Calculated properties

DFT (r2SCAN) predicts that tetragonal Mn3RuIr12 (P4/mmm) has a nearest-neighbour spacing d(Ir–Ir) of 2.69 Å, a minimum Mn–Ir interatomic distance of 2.69 Å and a minimum Ru–Ir interatomic distance of 2.69 Å.

DFT (r2SCAN) gives tetragonal Ba5Ag4In (P4/mmm) a ρλ along the worst axis of 34.2 ×10⁻¹⁶ Ω m².